| Formula | Case | Theory | Remark | Result |
|---|---|---|---|---|
| Al–F bond cleavage in Al(N(CH₃)₂)2F* to give Al(N(CH₃)₂)2* and F* on the Al-terminated (110) surface of Al₃Ta | - | harmonic transition-state theory on RPBE//rev-vdW-DF2 | - | base-10 logarithm of the forward reaction rate constant in s⁻¹ at 200 °C 6.0; base-10 logarithm of the forward reaction rate constant in s⁻¹ at 300 °C 7.3; base-10 logarithm of the forward reaction rate constant in s⁻¹ at 400 °C 8.2; log10 of the reverse reaction rate per site in s⁻¹ at unit coverages and 300 °C 11.9; reactive sticking coefficient at 300 °C (log10) 0.0 |
| W(CH₂)(CH₃)₅* → W(CH₃)₅* + CH₂* on Si-terminated tetragonal WSi₂(112) | - | harmonic transition-state theory on r²SCAN+rVV10//rev-vdW-DF2 | the same calculation in rev-vdW-DF2 missed its lab check on barriers; the surface itself rearranges; the barrier may be far too high, as the path may not begin at the reactant's lowest pose; no saddle, as the path falls straight to the products | base-10 logarithm of the forward reaction rate constant in s⁻¹ at 200 °C 9.1; base-10 logarithm of the forward reaction rate constant in s⁻¹ at 300 °C 9.4; base-10 logarithm of the forward reaction rate constant in s⁻¹ at 400 °C 9.6; log10 of the reverse reaction rate per site in s⁻¹ at unit coverages and 300 °C 5.6 |
| the reaction CoH(PF3)2* → Co(PF3)2* + H* on Co(0001) | - | harmonic transition-state theory on r²SCAN+rVV10//rev-vdW-DF2 | the same calculation in rev-vdW-DF2 missed its lab check on barriers | base-10 logarithm of the forward reaction rate constant in s⁻¹ at 200 °C 9.8; base-10 logarithm of the forward reaction rate constant in s⁻¹ at 300 °C 10.4; base-10 logarithm of the forward reaction rate constant in s⁻¹ at 400 °C 10.8 |
| cyclo[C(CHCH)CHCHCHCHCH]* + O* → cyclo[C(CHC)CHCHCHCHCH]* + OH* on Mo(111) | - | harmonic transition-state theory on RPBE//rev-vdW-DF2 | - | 200 °C forward rate constant per site at unit coverages, log10(k/s⁻¹) 9.2; 300 °C forward rate constant per site at unit coverages, log10(k/s⁻¹) 10.0; 400 °C forward rate constant per site at unit coverages, log10(k/s⁻¹) 10.5; log10 of the reverse reaction rate per site in s⁻¹ at unit coverages and 300 °C 8.1 |
| *TiHF → *TiF + *H on the N/Ti-terminated TiN(100) facet | - | harmonic transition-state theory on rev-vdW-DF2 | this method missed its lab check on barriers | base-10 logarithm of the forward reaction rate constant in s⁻¹ at 200 °C -4.9; base-10 logarithm of the forward reaction rate constant in s⁻¹ at 300 °C -1.7; base-10 logarithm of the forward reaction rate constant in s⁻¹ at 400 °C 0.5; log10 of the reverse reaction rate per site in s⁻¹ at unit coverages and 300 °C 8.7 |
| decomposition step of surface-bound cyclic CH₂CH₂CH₂CH₂CH to cyclic CH₂CH₂CH₂CHCH plus adsorbed H on Si/Ti-terminated Ti₅Si₃(0001) | - | harmonic transition-state theory on optB88-vdW//rev-vdW-DF2 | the same calculation in rev-vdW-DF2 missed its lab check on barriers; the program warned about an electronic state | base-10 logarithm of the forward reaction rate constant in s⁻¹ at 200 °C 4.9; base-10 logarithm of the forward reaction rate constant in s⁻¹ at 300 °C 6.3; base-10 logarithm of the forward reaction rate constant in s⁻¹ at 400 °C 7.3; log10 of the reverse reaction rate per site in s⁻¹ at unit coverages and 300 °C -1.1 |
| surface reaction C₂H₄* → CH₂CH* + H* on the Si-terminated MnP-type RhSi(011) surface (axes b < a < c) | - | harmonic transition-state theory on rev-vdW-DF2 | this method missed its lab check on barriers | base-10 logarithm of the forward reaction rate constant in s⁻¹ at 200 °C 4.9; base-10 logarithm of the forward reaction rate constant in s⁻¹ at 300 °C 6.3; base-10 logarithm of the forward reaction rate constant in s⁻¹ at 400 °C 7.3; log10 of the reverse reaction rate per site in s⁻¹ at unit coverages and 300 °C 7.5; reactive sticking coefficient at 300 °C (log10) -2.1 |
| the reaction iPr-amd* + CH3CH2OH* → HiPr-amd* + CH3CH2O* on Cu(111) | HiPr-amd: N,N'-diisopropylacetamidine, iPr-amd: N,N'-diisopropylacetamidinate | harmonic transition-state theory on rev-vdW-DF2 | this method missed its lab check on barriers | 200 °C forward rate constant per site at unit coverages, log10(k/s⁻¹) 11.3; 300 °C forward rate constant per site at unit coverages, log10(k/s⁻¹) 11.2; 400 °C forward rate constant per site at unit coverages, log10(k/s⁻¹) 11.1; log10 of the reverse reaction rate per site in s⁻¹ at unit coverages and 300 °C 9.5 |